Compound & Space group & Theory & Result \\
\hline
KSnF3 & R3c & DFT-PBEsol & max. harvester FoM e31,f²/ε 12.5 GPa \\
Na2ZnGeS4 & C2/c & a symmetry test for piezoelectricity & max. harvester FoM e31,f²/ε 0.0 GPa; dh 0.0 pC/N; largest shear piezoelectric strain constant 0.0 pC/N; maximum thickness-shear mode (TSM) coupling k² 0.0 % \\
BaTa₂O₆ & P4/mmm & a symmetry test for piezoelectricity & max. harvester FoM e31,f²/ε 0.0 GPa; dh 0.0 pC/N; largest shear piezoelectric strain constant 0.0 pC/N; maximum thickness-shear mode (TSM) coupling k² 0.0 % \\
NaSCN & Pnma & a symmetry test for piezoelectricity & max. harvester FoM e31,f²/ε 0.0 GPa; dh 0.0 pC/N; largest shear piezoelectric strain constant 0.0 pC/N; maximum thickness-shear mode (TSM) coupling k² 0.0 % \\
NaSnCl3 & Pnma & a symmetry test for piezoelectricity & max. harvester FoM e31,f²/ε 0.0 GPa; dh 0.0 pC/N; largest shear piezoelectric strain constant 0.0 pC/N; maximum thickness-shear mode (TSM) coupling k² 0.0 % \\
Li3H2F & Cmcm & a symmetry test for piezoelectricity & max. harvester FoM e31,f²/ε 0.0 GPa; dh 0.0 pC/N; largest shear piezoelectric strain constant 0.0 pC/N; maximum thickness-shear mode (TSM) coupling k² 0.0 % \\
Na₂AlBS₄ & P2/c & a symmetry test for piezoelectricity & max. harvester FoM e31,f²/ε 0.0 GPa; dh 0.0 pC/N; largest shear piezoelectric strain constant 0.0 pC/N; maximum thickness-shear mode (TSM) coupling k² 0.0 % \\
Sr₂H₃Br & P-3m1 & a symmetry test for piezoelectricity & max. harvester FoM e31,f²/ε 0.0 GPa; dh 0.0 pC/N; largest shear piezoelectric strain constant 0.0 pC/N; maximum thickness-shear mode (TSM) coupling k² 0.0 % \\
Ca₂ScNbO₆ & P2₁/c & a symmetry test for piezoelectricity & max. harvester FoM e31,f²/ε 0.0 GPa; dh 0.0 pC/N; largest shear piezoelectric strain constant 0.0 pC/N; maximum thickness-shear mode (TSM) coupling k² 0.0 % \\
LiSrIBr₂ & P6₃/mmc & a symmetry test for piezoelectricity & max. harvester FoM e31,f²/ε 0.0 GPa; dh 0.0 pC/N; largest shear piezoelectric strain constant 0.0 pC/N; maximum thickness-shear mode (TSM) coupling k² 0.0 % \\
TiSnO₄ & P2/c & a symmetry test for piezoelectricity & max. harvester FoM e31,f²/ε 0.0 GPa; dh 0.0 pC/N; largest shear piezoelectric strain constant 0.0 pC/N; maximum thickness-shear mode (TSM) coupling k² 0.0 % \\
orthorhombic KSCN & - & a symmetry test for piezoelectricity & max. harvester FoM e31,f²/ε 0.0 GPa; dh 0.0 pC/N; largest shear piezoelectric strain constant 0.0 pC/N; maximum thickness-shear mode (TSM) coupling k² 0.0 % \\
CsTa(BO₃)₂ & R-3m & a symmetry test for piezoelectricity & max. harvester FoM e31,f²/ε 0.0 GPa; dh 0.0 pC/N; largest shear piezoelectric strain constant 0.0 pC/N; maximum thickness-shear mode (TSM) coupling k² 0.0 % \\
ZrO₂ & Pbcm & a symmetry test for piezoelectricity & max. harvester FoM e31,f²/ε 0.0 GPa; dh 0.0 pC/N; largest shear piezoelectric strain constant 0.0 pC/N; maximum thickness-shear mode (TSM) coupling k² 0.0 % \\
RbTaOCl₄ & P2/c & a symmetry test for piezoelectricity & max. harvester FoM e31,f²/ε 0.0 GPa; dh 0.0 pC/N; largest shear piezoelectric strain constant 0.0 pC/N; maximum thickness-shear mode (TSM) coupling k² 0.0 % \\